Compound  System  Method  Remark  Binding energy (positive if bound) relative to interstitial H 4.8 Å into the GaN (Fermi level at the VBM of GaN) [eV]  Binding energy (positive if bound) relative to interstitial H 4.8 Å into the GaN (Fermi level at mid-gap of GaN) [eV]
C on Ga's site with added H near the interface of SiO2 on the polar faces of GaN  3.7 Å into the GaN from interface 1, the Ga face, (0001), of GaN against SiO2  HSE  one site in one model; the passivant doesn't stay bonded at the defect; not checked against measurements  1.44  1.80